First-principles data

r2SCAN predicts that the (101) surface of Ni12P5 (No. 87) (non-spin-polarized) has a surface energy of 1.43 J/m².